Computed values

r2SCAN meta-GGA run on Sn2Ge3 in C2/c, Pb substituting for Sn (next to 4 Ge), 1 in 12 finished: density of states within about 0.4 eV of the Fermi level = 0.085 states/eV per atom
DFT (PBEsol) run on CdPbSrO2Cl2 in Cm, neutral V_Cd, supercell of 28 atoms finished: calculated widest gap near the Fermi level = 2.849 eV, calculated gap between filled and empty levels = 0.035 eV
DFT-LDA run on Ga6Ti in P6_3/mmc finished: density of states within about 0.4 eV of the Fermi level = 0.410 states/eV per atom
rVV10 run on ReOCl4 in I4, P_O, substitution level 1/5 finished: net spin moment of the cell = 4 μB, largest spin moment on one atom = 0.369 μB
DFT (PBEsol) run on BeNaP(100) surface in P4/nmm, 9.4 Å thin film finished: ionization energy = 3.70 eV
r2SCAN meta-GGA run on GaFe2Ti3(110) surface in P4/mmm, 8.2 Å thin film finished: mean distance to the nearest neighbour = 2.488 Å, distance between the film's outermost nuclei = 6.577 Å, shortest distance between two atoms = 2.324 Å
DFT (PBEsol) run on Zr2Ge in P31m, neutral V_Ge (site 1 of 2), 27-atom supercell, Ge-rich conditions finished: defect formation energy = 3.44 eV
DFT (PBEsol) run on La2Pd6B in P-3m1 finished: density of states within about 0.4 eV of the Fermi level = 0.331 states/eV per atom
r2SCAN meta-GGA run on SnCa2Te3(010) surface in Immm, 9.5 Å thin film finished: surface energy = 0.33 J/m2
HSE06 hybrid DFT run on Nb4CuGaC2 in P-6m2 (remark: doubtful: it includes the strain energy of another functional's geometry) finished: energy of formation = -0.50 eV/atom
DFT (PBEsol) run on GdMnSi in P4/nmm, As substituting for Si, 1 in 8 finished: substitution energy = -0.64 eV
MS0 run on V2HfSrO8 in P-1, neutral Vac_O (site 2 of 3), 36-atom cell, chemical potentials of the pure elements (remark: doubtful: it includes the strain energy of another functional's geometry) finished: defect formation energy = 4.74 eV